Simulation summary

1. Nb3TiSi2Sn2 in P-3m1, P-3m1 order with 5% unlike pairs: HSE06 (remark: doubtful: it includes the strain energy of another functional's geometry) ΔE vs. P3m1 order -2.929 meV/atom
2. trigonal Hf3ScC2Te2 in P-3m1, P-3m1 ordering, 0% unlike pairs: PET-MAD-S 1.6 (machine-learned potential) ΔE vs. P3m1 order 7.191 meV/atom
3. trigonal NbHf3C2Si2 in P-3m1, P-3m1 ordering, 0% unlike pairs: WC (remark: doubtful: it includes the strain energy of another functional's geometry) ΔE vs. P3m1 order -4.533 meV/atom
4. trigonal MoTa3N2 in P-3m1, P-3m1 ordering, 12% unlike pairs: HSE06 (remark: doubtful: it includes the strain energy of another functional's geometry) ΔE vs. P3m1 order 3.186 meV/atom
5. trigonal Mg4BC in P-3m1, P-3m1 ordering, 0% unlike pairs: r²SCAN+D3(BJ) (remark: doubtful: it includes the strain energy of another functional's geometry) ΔE vs. P3m1 order 207.3 meV/atom
6. hexagonal Pb2Zr3HfAs2 in P-6m2: rev-vdW-DF2 (remark: doubtful: it includes the strain energy of another functional's geometry) ΔE vs. P3m1 order -0.073 meV/atom
7. monoclinic BiSn4In4Sb3 in Cm: PET-MAD-S 1.6 (machine-learned potential) ΔE vs. P3m1 order -0.090 meV/atom
8. TiAlN2 in Cm: HSE06 (remark: doubtful: it includes the strain energy of another functional's geometry) ΔE vs. P3m1 order -80.49 meV/atom